First-principles data

## barium strontium copper oxide BaSrCuO3 (space group No. 12)
DFT-r2SCAN results
elastic constant (C46): 3.2 GPa

## TaAuAl (space group I4mm)
DFT-r2SCAN results
nearest neighbours (Au–Al): 2.70 Å
nearest neighbours (Ta–Al): 2.81 Å

## Ba2Rh2Ge (space group C2/c)
DFT-r2SCAN results
interband ε2 (3 eV): 12
interband ε2 (5 eV): 4.9

## rhodium germanide Rh5Ge3 (space group No. 55)
DFT-r2SCAN results
unscreened plasma energy of free electrons: 2.55 eV
least unscreened plasma energy over polarisations: 2.07 eV
lowest plasmon: 20.93 eV
plasmonic quality −ε1/ε2 at 633 nm: 0.00
sunlight absorbed by an opaque piece: 43 %
daylight through a 10 nm film: 20 %

## lanthanum iridium carbide La3IrC4 (space group No. 12)
DFT-r2SCAN results
interband ε2 (3 eV): 9.8
interband ε2 (5 eV): 6.1

## Rb6AlP3 (space group P21/m)
r2SCAN+rVV10 shifted to the HSE06 gap results
refractive index at 589 nm (along b): 2.59
refractive index at 589 nm (at 4° from c): 2.90
refractive index at 589 nm (nearly perpendicular to the bc plane): 3.15

## AgVOF4 (space group No. 14)
DFT-r2SCAN results
electrons per atom (filled shells, F 2p): 5.5
band centre from the valence band top (filled shells, F 2p): -3.99 eV

## cadmium vanadium chloride CdVCl4 (space group No. 12)
DFT-HSE06 results
calculated least direct gap: 3.41 eV

## lanthanum silver telluride LaAgTe2 (space group No. 113)
r2SCAN+rVV10 results
hole mass (in the ab plane): 0.68 m_e
hole mass (along c): 0.39 m_e

## zirconium palladium arsenide ZrPd5As (space group No. 123)
DFT-r2SCAN results
field gradient Vzz (Zr): 0.16 ×10²¹ V/m²
field gradient's asymmetry (Zr): 0.00
quadrupole coupling size (Zr): 0.661 MHz
highest NQR line (Zr): 0.198 MHz
field gradient Vzz (As): 7.28 ×10²¹ V/m²
field gradient's asymmetry (As): 0.00

## CaTiIr2Ge (space group I-4m2)
DFT-r2SCAN results
states at the Fermi level: 0.65 per eV per atom

## intermetallic HfMn2Pt9 (space group No. 123)
DFT-r2SCAN results
resistivity times mean free path along worst axis: 14.6 ×10⁻¹⁶ Ω m²
spin polarisation of current: 7 %

## manganese hafnium selenide MnHf3Se8 (space group No. 166)
r2SCAN+rVV10 results
elastic constant (C11): 107 GPa
elastic constant (C12): 27.0 GPa
elastic constant (C13): 12.7 GPa
elastic constant (C33): 32.2 GPa
elastic constant (C44): 5.5 GPa
elastic constant (C14): 0.8 GPa

## RbBrF2 (space group R-3m)
DFT-r2SCAN results
volume: 27.0 Å³ per atom

## Ac3Pa2N5S2 (space group I4/mmm)
DFT-r2SCAN results
electrons per atom (filled shells, Pa 5f): 1.7
band centre from the valence band top (filled shells, Pa 5f): -2.01 eV
electrons per atom (filled shells, N 2p): 3.8
band centre from the valence band top (filled shells, N 2p): -2.47 eV
electrons per atom (filled shells, S 3p): 4.5
band centre from the valence band top (filled shells, S 3p): -2.86 eV

## intermetallic ScZrAl4 (space group No. 216)
DFT-r2SCAN results
energy of formation: -0.57 eV per atom